Q: What does r2SCAN meta-GGA give for zinc-blende platinum mononitride?
A: The magnetic moment is 0.0 μB per atom.

Q: What does r2SCAN meta-GGA give for Ga₄Ni₄La₃ (#217)?
A: The formation energy is -0.6 eV per atom.

Q: What does HSE06 hybrid DFT give for Mg2InSbN4 (Pc)?
A: The computed least direct gap is 2.37 eV.

Task: estimate the band alignment in G0W0 (on r2SCAN's bands) result for the carbon (011) surface (#71).
Answer: ionisation energy by G0W0 at the most stable face 6.07 eV and electron affinity by G0W0 4.30 eV
In the lab, C (diamond, Fd-3m) shows an electron affinity of 0.37 eV (bare surface, without hydrogen). In the lab, C70 (fullerite) shows an ionisation energy of 6.4 eV (UPS).

Task: estimate the r2SCAN+rVV10 result for InGeTe₃ (#162).
Answer: formation energy -0.3 eV per atom

Task: estimate the r2SCAN meta-GGA result for AgNaF₄ (#140).
Answer: electronic permittivity by r2SCAN 2.73

Task: estimate the r2SCAN meta-GGA result for the point defect Beᵢ in TiSc₅N₆ (#12).
Answer: binding energy of one added Be atom -3.21 eV, volume that one added Be atom takes up 8.1 Å³ and change of the cell's net moment with one Be atom added 0.00 μB

Q: What does r2SCAN meta-GGA give for interstitial Ne in alpha-MgPd3 (I4/mmm)?
A: The volume that one added Ne atom takes up is 18.7 Å³ and the change of the cell's net moment with one Ne atom added is 0.00 μB.